Simulation summary

Within DFT (PBE), ThCr2Si2-type BaPd2As2 is found to have a density of 7.575 g/cm³, a mean distance to the nearest neighbour of 2.771 Å, a lattice constant a of 4.524 Å, a lattice constant c of 10.71 Å and a mean distance from the Ba site to its 16 nearest neighbours of 3.503 Å. When it is measured, a = 4.486, c = 10.315 Å (high-temperature form, ThCr2Si2 type).
W2VS4Se2 [Cm] was studied in PBE+D3(BJ), where its density equals 7.278 g/cm³, its mean distance to the nearest neighbour equals 2.399 Å, its lattice constant a equals 12.28 Å, its lattice constant b equals 3.200 Å, its lattice constant c equals 9.449 Å and its β of the conventional cell equals 120.0 °.
holmium arsenide [Fm-3m] ((110) plane strained biaxially by +3%) was studied in DFT (PBEsol) (remark: not the ground state), where its density equals 8.132 g/cm³, its mean distance to the nearest neighbour equals 2.883 Å, its shortest distance from Ho to its first shell of neighbours equals 2.883 Å and its longest distance from Ho to its first shell of neighbours equals 2.949 Å.
the molybdenum vanadium carbide MoVC2 [R-3m] was studied in DFT (PBEsol), where its density equals 7.494 g/cm³, its mean distance to the nearest neighbour equals 2.098 Å, its lattice constant a equals 2.991 Å, its lattice constant c equals 14.66 Å and its mean distance from the Mo site to its 6 nearest neighbours equals 2.154 Å.
Within DFT (PBEsol), the yttrium gallium oxide YGaO3 [R-3] (R-3 ordering, 43% unlike pairs) is found to have a density of 5.662 g/cm³, a mean distance to the nearest neighbour of 2.037 Å, a lattice constant a of 5.409 Å and a lattice constant c of 28.70 Å.
Within r2SCAN meta-GGA, rock-salt germanium carbide [Fm-3m] is found to have a density of 6.862 g/cm³, a mean distance to the nearest neighbour of 2.172 Å, a lattice constant a of 4.343 Å and a shortest distance from Ge to another atom of 2.172 Å.
Within DFT (PBE), ZrSi3Ge4 [P3m1] is found to have a density of 4.079 g/cm³, a mean distance to the nearest neighbour of 2.455 Å, a lattice constant a of 3.985 Å, a lattice constant c of 13.80 Å and a mean distance from the Zr site to its 4 nearest neighbours of 2.656 Å.
the W-Mo-Rh compound WMoRh6 [P-6m2] was studied in DFT (PBE), where its density equals 13.01 g/cm³, its mean distance to the nearest neighbour equals 2.701 Å, its lattice constant a equals 5.500 Å, its lattice constant c equals 4.373 Å and its mean distance from the Rh site to its 12 nearest neighbours equals 2.726 Å.